hexagonal Ti₂AlN (P6₃/mmc, no. 194), H at an interstitial site (Hᵢ), another low site, H next to 3 Ti and 3 Al and 1 N, 2.03 Å from the nearest ideal Ti site / r2SCAN meta-GGA / nearest H–Ti separation: 2.00 angstrom / nearest H–Al separation: 2.15 angstrom / nearest H–N separation: 2.33 angstrom
tetragonal TiAlN₂ (I4₁/amd, no. 141), one H atom captured by the N monovacancy, H next to 3 Ti and 3 Al / r2SCAN meta-GGA / nearest H–Ti separation: 2.09 angstrom / nearest H–Al separation: 2.15 angstrom / distance from H to the nearest ideal N lattice site (vacant): 0.06 angstrom
hexagonal Ti₂AlC (P6₃/mmc, no. 194), one H atom captured by the Ti monovacancy, H next to 3 Ti, one Al atom moved from its own site to a site of Ti / r2SCAN meta-GGA / nearest H–Ti separation: 1.96 angstrom / distance from H to the nearest ideal Al lattice site (vacant): 1.36 angstrom